LAK on r²SCAN geometries run on melt-quenched amorphous InGaZnO4 (quench rate 3 K/ps), Zn atom (bonded to 4 O; 3.89 Å from the defect) at an O vacancy (charge 0; the missing O was bonded to 2 In and 1 Zn; nearest metals Zn at 1.6 Å, In at 1.9 Å, In at 1.9 Å, Ga at 3.3 Å and Zn at 3.6 Å) (remark: such values missed their lab check; a learned potential made the glass) finished: ⁶⁷Zn C_Q = -21.0 MHz